Computed values

Within r2SCAN+rVV10, the reaction [S]* + AlMe3 → Me* + [S]AlMe2* (AlMe3 = trimethylaluminium) at a full inhibitor layer of butanethiol (bound by BuSH → C4H9* + S* + ½ H2; 2.7 per nm²) on bare tungsten(110) (1.48 nm² periodic slab model) is found to have a reacting Al-S distance at the transition state of 2.40 Å, a reacting Al-C distance at the transition state of 2.26 Å and a reacting C-W distance at the transition state of 2.55 Å.